DFT results

Mo3ReS8 (Imm2) by optB88-vdW (remark: doubtful: it includes the strain energy of another functional's geometry) -> ΔH_f -0.89 eV atom⁻¹
NbSi8Ti2V (Pmm2) by DFT (r2SCAN) -> ΔH_f -0.43 eV atom⁻¹
InGaSeTe (P3m1) by DFT (r2SCAN) (remark: doubtful: it includes the strain energy of another functional's geometry) -> ΔH_f -0.55 eV atom⁻¹
ordered AlP0.5As0.5 (P3m1) by SevenNet-l3i5 (machine-learned potential) -> ΔH_f -0.57 eV atom⁻¹
Al4As5In2P (Cm) by MS2 (remark: doubtful: it includes the strain energy of another functional's geometry) -> ΔH_f -0.48 eV atom⁻¹
InSb3Se2Te4 (Pm), ultrathin sheet, 1L by r2SCAN+D4 (remark: doubtful: it includes the strain energy of another functional's geometry) -> ΔH_f -0.19 eV atom⁻¹
S2Sn3Te4, ultrathin sheet by SCAN (remark: doubtful: it includes the strain energy of another functional's geometry) -> ΔH_f -0.09 eV atom⁻¹
NiSi2Ti (Pmmn) by DFT-PBEsol -> ΔH_f -0.59 eV atom⁻¹
RbAuBr3 (C2/m) by SevenNet-0+D3(BJ) (machine-learned potential) -> ΔH_f -1.06 eV atom⁻¹
BiCl2CuS (Cmcm) by PBEsol+D3 (remark: doubtful: it includes the strain energy of another functional's geometry) -> ΔH_f -0.70 eV atom⁻¹
ordered Sn0.5Ge0.5Sb2Se4 (Cm), ultrathin sheet, 1L by DFT (LDA) (remark: doubtful: it includes the strain energy of another functional's geometry) -> ΔH_f -0.24 eV atom⁻¹
Ir3O8Ru (C2/m) by DFT (LDA) -> ΔH_f -1.27 eV atom⁻¹